Calculated properties

At the PBEsol+DMFT level, TiW₃ in Fm-3m, cubic shows a long-time d-shell moment in the paramagnet (maximum over sites) of 0.099 μB, a maximum instantaneous local moment of a d shell of 1.587 μB and a quasiparticle mass enhancement of 1.046.
According to SCAN+rVV10, an isolated sheet of Mg₂SeI₂ in P-3m1, trigonal (1 layer) has an energy of cleavage of 0.18 J m⁻².
At the WC level, SrCu₂Se₂ in P-3m1, trigonal (remark: doubtful: it includes the strain energy of another functional's geometry) shows a heat of formation of -0.83 eV atom⁻¹.
At the r²SCAN level, S_Cl in Rb₂AgCoCl₆ in Fm-3m, cubic (1 in 24) (remark: doubtful: the run may have ended in a false, metastable or unconverged electronic or spin state) shows a net spin magnetisation per cell of 9 μB and a maximum local spin moment of 2.294 μB.
At the HSE03 level, a (11-20)-oriented Mn₂AuC surface in R-3m, rhombohedral (8.6 Å film) shows a net magnetic moment μ of 1.63 μB per atom.
According to HSE06, Hf3ZrC2N2 in C2/m has a density of electronic states g(E) within roughly 0.4 eV on either side of the Fermi level of 0.188 states/eV per atom.
According to MACE-MPA-0 (machine-learned potential), the (010) surface of PbSO3 in P21/m (10.6 Å film) has a surface formation energy of 0.23 J m⁻².
At the r²SCAN level, a (010)-oriented Pb₄SnS₄Se surface in Cm, monoclinic (6.3 Å film) shows a surface formation energy of 0.45 J m⁻².
According to r²SCAN+rVV10, a (100)-oriented AuCu₂Zn surface in I-4m2, tetragonal (7.5 Å film) has an electron work function of 4.65 eV.
At the SevenNet-l3i5 (machine-learned potential) level, V_Cl⁰ (5-fold site) in CsAgCl₃ in I4/mmm, tetragonal (40-atom cell, from the pure elements) shows a ΔEf of 1.02 eV.
At the SCAN0 level, a neutral S vacancy (site 4 of 4) in SnGeSSe in Pm (32-atom cell) (remark: doubtful) shows a theoretical largest energy gap near the Fermi level of 1.372 eV and a theoretical energy gap between occupied and unoccupied states of 1.372 eV.
According to PBEsol+DMFT, a (110)-oriented Co₂PtPd surface in P4/mmm, tetragonal (5.6 Å film) has a long-time d-shell moment in the paramagnet (maximum over sites) of 1.916 μB and a maximum instantaneous local moment of a d shell of 2.005 μB.